Computed values

- bare W(110) versus amorphous SiO2 with 4.1 OH per nm², initial uptake of (cyclopentadienyl)tris(dimethylamido)hafnium after the inhibitor butyl(dimethylamino)dimethylsilane (100 Pa; a full layer wherever it stays), precursor at 10 Pa: transition-state theory on optB88-vdW//r2SCAN+rVV10 (no better than guessing on published processes) (remark: r2SCAN+rVV10 missed its lab check on sticking probabilities; first steps on ideal surfaces, not a film's selectivity; one patch of a glass that a learned potential made; the slab has a lower form; this approach missed its lab check on selectivity; uptake on SiO2 is rough; uptake on W(110) is rough) log10 of the uptake rate on W(110) over that on SiO2 (150 °C) -8.1, log10 of the uptake rate on W(110) over that on SiO2 (250 °C) -7.1, log10 of the uptake rate on W(110) over that on SiO2 (350 °C) -6.4